Calculated properties

[r2SCAN+rVV10] SrCuInSe3 in P2_1/m: effective mass of electrons = 0.20 m_e
[r2SCAN+rVV10] Li3Sr2USe6 in C2/m: effective mass of electrons = 8.10 m_e
[r2SCAN+rVV10] Pb2(HF2)(PF6)F2 in P-1: effective mass of electrons = 1.30 m_e
[r2SCAN+rVV10] C10H21ClCuN3Si in P-1: effective mass of electrons = 2.30 m_e
[r2SCAN+rVV10] RbInI4 in R3c: effective mass of electrons = 1.10 m_e
[r2SCAN+rVV10] (O2)PbF5 in P-1: effective mass of electrons = 16.00 m_e
[r2SCAN] BaMgSiS4 in P2_1/m: effective mass of electrons = 1.50 m_e
[r2SCAN+rVV10] C4H16Cl6N2Sn in Pnnm: effective mass of electrons = 1.20 m_e
[r2SCAN+rVV10] RbLiZrBr6 in P-31c: effective mass of electrons = 9.80 m_e
[r2SCAN] WO3 in P2_1/c: effective mass of electrons = 0.76 m_e
[r2SCAN+U] Zn2NiWO6 in P2_1/c: effective mass of electrons = 2.00 m_e
[r2SCAN] LaGa3(BO3)4 in R32: effective mass of electrons = 1.90 m_e
[r2SCAN+rVV10] Cs2S3 in Cmc21: effective mass of electrons = 0.67 m_e
[r2SCAN] AlPaVO6 in P312: effective mass of electrons = 12.00 m_e
[r2SCAN+rVV10] C6S4I4 in P-1: effective mass of electrons = 4.10 m_e
[r2SCAN+rVV10] ordered W0.75Mo0.25SeS in P3m1: effective mass of electrons = 0.44 m_e
[r2SCAN+rVV10] KPb2ScCl8 in P2/m: effective mass of electrons = 1.30 m_e
[r2SCAN+U] W(PO4)F in C2/c: effective mass of electrons = 3.80 m_e
[r2SCAN+rVV10] Pb(NH3)2Br2 in C2/m: effective mass of electrons = 0.66 m_e
[r2SCAN] BaSiH6 in R-3m: effective mass of electrons = 0.36 m_e
[r2SCAN+rVV10] CsLiCuBr4 in P-1: effective mass of electrons = 8.30 m_e
[r2SCAN] CuCrSnSe4 in Imma: effective mass of electrons = 0.53 m_e
[r2SCAN+U] NaAlCrF6 in Imma: effective mass of electrons = 3.40 m_e
[r2SCAN] CsMgZn3As2P in Pmm2: effective mass of electrons = 0.27 m_e